compound & space group & system & theory & remark & result \\
\hline
Mg3IrGa3Ge2 & P-62m & (10-10) surface, 11.8 Å film & MGGAC & doubtful & electronic DOS in a window of about ±0.2 eV centered on the Fermi energy 0.315 states/eV per atom \\
Cu6Pt & R-3 & - & PBEsol & - & electronic DOS in a window of about ±0.2 eV centered on the Fermi energy 0.314 states/eV per atom; arithmetic mean of the Voigt and Reuss shear moduli 57.25 GPa; VRH-averaged elastic modulus E 155.6 GPa; elastic tensor component C11 284.6 GPa; elastic tensor component C12 144.3 GPa; elastic tensor component C13 122.8 GPa \\